Computed values

crystal; system; theory; remark; activation barrier from the adsorbed reactant [eV]
reaction Si3H8* → SiH3SiH2* + SiH3* on Si-terminated MnP-type RhSi(011) (axes b < a < c) precovered with 4.4 PF3 per nm²; 1.58 nm² cell; rev-vdW-DF2; "this method missed its lab check on clean surfaces' barriers; it may split as it lands; only an estimate, as no saddle converged"; 0.65
the reaction CH3CHCH2N(CH3)CH3* → CH3N(CH3)CH2CHCH2* + H* on Ni/Si-terminated NiSi(010) (axes b < a < c); -; optB88-vdW//rev-vdW-DF2; the same calculation in rev-vdW-DF2 missed its lab check; 1.59